With GGA-PBEsol, we obtain for the (1 1 0) AlZnMg3 surface in C2/m, No. 12 (slab thickness = 8.3 Å) a calculated Eg of 0.00 eV.
Calculations on Co3Cu4Ni in Pm with PBEsol+DMFT yield a calculated Eg of 0.00 eV.
With r2SCAN+D3(BJ), we obtain for the (0001) Bi2Sn2Ca surface in R-3m, No. 166 (slab thickness = 8.9 Å) a calculated Eg of 0.37 eV.
With GGA-PBEsol, we obtain for Hg2RbKCs2Te2 in P4222, No. 93 a calculated Eg of 1.79 eV.
With HSE06+D3, we obtain for Ga2In2Se3Te in Pm, No. 6 a calculated Eg of 1.14 eV.
With HSE, we obtain for the (001) surface of SrSeO4 in I41/a (9.1 Å film) a calculated Eg of 5.80 eV.
Measurements on bulk GaMnNi2 (phase not stated) find a band gap of 0 eV (metallic, no gap). Calculations on the (1 0 0) GaMnNi2 surface in I4/mmm, No. 139 (slab thickness = 3.7 Å) with r²SCAN yield a calculated Eg of 0.00 eV.
With N12-SX, we obtain for a slab cut parallel to the (100) plane of PtSiS (thickness ≈ 9 Å) a calculated Eg of 0.63 eV.
Calculations on NbInO3 in R-3, No. 148 with HSE12 yield a calculated Eg of 1.27 eV.
With r2SCAN+rVV10, we obtain for V3Ru4Ni in I4/mmm a calculated Eg of 0.00 eV.
Calculations on the (0 0 1) TlK2Br3 surface in Immm, No. 71 (slab thickness = 7.0 Å) with HSE yield a calculated Eg of 4.15 eV.
With PBEsol+D3(BJ), we obtain for the (0 1 0) Al2Ga3NP4 surface in Cm, No. 8 (slab thickness = 3.7 Å) a calculated Eg of 2.36 eV.